DFT results

CuAlGe in #216; r²SCAN; elastic constant C11 135 GPa; elastic constant C12 85.0 GPa; elastic constant C44 58.4 GPa
Zr2MnFe3 in #194; r²SCAN; size of the Mn NMR quadrupolar coupling CQ 36.1 MHz; maximum manganese nuclear quadrupole resonance (NQR) frequency 10.8 MHz; principal EFG component Vzz at the Fe site -4.45 ×10²¹ V/m²; EFG asymmetry (Fe) 0.31
Y2Rh6P in #225; r²SCAN; distance between the nearest rhodium and phosphorus atoms 2.23 Å; distance between the nearest yttrium and rhodium atoms 2.96 Å
SrMg3Rh in #11; r²SCAN; density of states at the Fermi level 0.52 per eV per atom
Sc2RuGa2 in #12; r²SCAN; volume 18.1 Å3/atom
Ba2V5O9 in #123; HSE; calculated Eg (direct) 0.97 eV
PuSn3 in #221, Sn-119 Moessbauer spectrometry; r²SCAN; ΔEQ(Sn) -1.49 mm/s; principal EFG component Vzz at the Sn site 18.0 ×10²¹ V/m²
C12H12CdO6 in #15; HSE; calculated Eg (direct) 3.13 eV; calculated SOC-corrected band gap 3.13 eV
CH3NdO7S in #78; r2SCAN+rVV10; E_form -1.81 eV atom⁻¹
LaY3Ga2 in Pmc21; r²SCAN; volume 28.0 Å3/atom
Cs3NaZn2Sn2 in #6; r²SCAN; splitting of the top two valence bands 0.48 eV
CaFe3N3 in #11; r²SCAN; ⟨V_Bader⟩(Ca) 11.5 Å³; ⟨V_Bader⟩(Fe) 10.4 Å³; ⟨V_Bader⟩(N) 13.0 Å³